{"formula": "clean Pt(111) surface", "case": "surface Pt atom (bonded to 9 Pt, and to Hf of the adsorbate; 0.1 Å above the adsorbate-free surface's top heavy atom; one of 2 alike) beside intact adsorbed Hf(NMe2)4, surface coverage 0.94 nm⁻²", "xc": "r2SCAN+rVV10", "min. Pt-Pt bond distance [Å]": 2.75, "max. Pt-Pt bond distance [Å]": 2.84, "Pt–Hf bond length to the adsorbate [Å]": 2.80}